Simulation summary

crystal; symmetry; case; functional; remark; result
monoclinic ZrO2; P2_1/c, No. 14; point defect Cr_Zr, charge +2, atom: O with 1 Cr at 1.74 Å and 3 Zr at 2.39 to 2.86 Å, 1.7 Å from the defect; r2SCAN ΔSCF; "such values missed their lab check; metastable, as the same atoms form a lower defect; the ground state's spin is unsure; less sure, as charge may have moved towards the hole"; "core-level O 1s binding-energy shift (relative to the same site in the perfect crystal) 0.75 eV; core-level O 1s binding-energy shift (relative to the mean over O's sites in the perfect crystal) 0.97 eV; final-state (screening) part of the O 1s shift (relative to the same site in the perfect crystal) -1.03 eV"
a regular Si-O bond near the interface of Si4O5N2 on Si(001); -; 1.4 Å into the amorphous Si4O5N2 from interface 1, total charge 0, reaction: among the atoms of Si-O + HF, a step that breaks F-H and forms Si-F and O-H; r2SCAN + transition-state theory with a kT/h prefactor; "one path at one site in one model; a more direct path may be much lower; not checked against measurements"; "log10 of the zero-point-corrected forward rate per second (at 125 °C) -7.5; log10 of the zero-point-corrected forward rate per second (at 400 °C) 1.1; log10 of the zero-point-corrected reverse rate per second (at 125 °C) -1.0; log10 of the zero-point-corrected reverse rate per second (at 400 °C) 4.9"
wurtzite AlN; P63mc; Be on Al's site next to Si on Al's site, charge 0, C1 symmetry, local vibrational mode: the 2nd highest of 2, mostly of atoms other than the defect's Si and Be, in a phonon gap; DFT (r2SCAN); its lab check passed, but had no case like this; harmonic wavenumber 593 cm-1
bare Ir(111) surface; -; ordered monolayer of the alcohol C4H10O (R-OH → RO* + ½ H2, R = butyl); r2SCAN+rVV10 on rev-vdW-DF2 geometries; "not checked against measurements; a thicker slab probably binds a little more strongly; a small difference, which magnifies errors"; "reaction energy per added molecule (on going from 3.93 to 4.49 per nm², negative if favourable) -0.3 eV; reaction energy per added molecule (on going from 4.49 to 5.24 per nm², negative if favourable) -0.4 eV"